Calculated properties

| compound | space group | case | method | result |
|---|---|---|---|---|
| Mn₂TiSi | Fm3̄m, cubic | double counting: fixed, bands: r2scan, kelvin: 600 | r2SCAN+DMFT at 600 K with a fixed double counting, paramagnetic | paramagnet's gap by DMFT 0.0 eV; paramagnet's largest lasting local moment along one axis by DMFT 0.66 μB; largest instantaneous local moment along one axis by DMFT 1.96 μB |
| Zr₃O | P6₃/mmc, hexagonal | - | r2SCAN | density 6.65 g/cm³; energy above competing phases 163 meV/atom; cohesive energy 6.34 eV/atom; states at Fermi level 0.85 per eV per atom |
| CuMgOF₂ | P1, triclinic | - | r2SCAN | largest atomic moment 0.61 μB; magnetisation 0.00 T; lead of parallel spins over the best other order -73 meV per magnetic atom |
| MgMn₂Rh₂P₄ | P2₁/m, monoclinic | - | r2SCAN+rVV10 | volume 14.2 Å³/atom |
| Sr2YPSe6 | P21 | - | r2SCAN | volume 29.9 Å³/atom |
| MnZr₃N₅ | C2/m, monoclinic | - | r2SCAN | largest atomic moment 3.12 μB; magnetisation 0.00 T; lead of parallel spins over the best other order -11 meV per magnetic atom |
| RhOSe | R3̄m, rhombohedral | - | r2SCAN+rVV10 | volume 14.9 Å³/atom |
| Ti₃C | P6₃/mmc, hexagonal | - | r2SCAN | shear modulus 75 GPa; Young's modulus 189 GPa |
| Zr₄MnRh₃ | Im3̄m, cubic | - | r2SCAN | bulk modulus 174 GPa |
| TaCo₂B₄ | Immm, orthorhombic | - | r2SCAN | net moment 0.00 μB/atom |
| TiVSn | P6₃/mcm, hexagonal | - | r2SCAN | shear modulus 56 GPa; Young's modulus 140 GPa |
| Fe₇Ir₂ | P3̄m1, trigonal | - | r2SCAN | bulk modulus 211 GPa |